Computed values

compound & space group & case & method & remark & result \\
\hline
Na2BaNBr & P4/mmm & Cd substituting for Na, 25% Cd & PBE+D3 & - & density of states within about 0.4 eV of the Fermi level 0.193 states/eV per atom \\
CuAu-type NaBi & - & - & DFT (PBEsol) & - & density of states within about 0.2 eV of the Fermi level 0.383 states/eV per atom; mean Fermi velocity 10.10 10⁵ m/s \\
GaAlNAs & P3m1 & (11-20) surface, 5.3 Å film & DFT (PBEsol) & - & ionization potential 5.1 eV \\
barium strontium zirconium oxide (BaSrZr$_2$O$_6$) & I4mm, #107 & - & rigid-ion Morse (force field) & doubtful & volume 15 Å³ per atom \\
tantalum niobium nitride (TaNb$_3$N$_4$) & Imm2, #44 & (100) face, film 5.9 angstroms in thickness & DFT (PBEsol) & - & work function 3.9 eV \\
SnSiO$_4$ & C2, #5 & - & SevenNet-0 (machine-learned potential) & - & formation energy -2.1 eV per atom \\
titanium tantalum niobium carbide (TiTaNbC$_3$) & Imm2, #44 & - & DFT (PBEsol) & - & lattice constant a 3.112 Å; lattice constant b 4.395 Å; lattice constant c 9.328 Å \\
Sn$_2$Pt$_2$S$_4$TeSe$_3$ & - & freestanding sheet & LAK & doubtful: it includes the strain energy of another functional's geometry & formation energy -0.3 eV per atom \\
Ta2VS6 & - & sheet & DFT (PBEsol) & - & work function 6.0 eV \\
intermetallic Cr$_2$In & I4/mmm, #139 & (110) face, film 6.4 angstroms in thickness & DFT-LDA & - & density of states within about 0.2 eV of the Fermi level 1.124 states/eV per atom \\
MgHgSeTe & R3m, #160 & - & r2SCAN meta-GGA & - & lattice constant a 4.460 Å; lattice constant c 43.63 Å \\
GeSi$_2$ & Imm2, #44 & neutral Si antisite on the Ge site, supercell of 30 atoms & HSE06@PBE & - & calculated widest gap near the Fermi level 1.202 eV; calculated gap between filled and empty levels 1.202 eV \\
epsilon-iron monosilicide & P2$_1$3, #198 & neutral vacancy on the Fe sublattice, supercell of 32 atoms & DFT (PBE) & - & mean outward shift of the defect site's first shell of neighbours -0.040 Å; largest shift of a host atom 0.216 Å \\
LiGaO$_2$ (lithium gallium oxide) & P4/mmm, #123 & (110) face, film 8.5 angstroms in thickness & DFT (PBE) & - & surface energy 0.2 J/m² \\
Ba$_3$Sr$_3$GaBiO$_2$ & P$\bar{4}$m2, #115 & - & r2SCAN meta-GGA & - & density of states within about 0.4 eV of the Fermi level 0.230 states/eV per atom \\
cesium chromium sulfide (CsCrS$_2$) & R$\bar{3}$m, #166 & (11$\bar{2}$0) face, film 5.5 angstroms in thickness & r2SCAN meta-GGA & - & net magnetic moment 0.6 μB per atom \\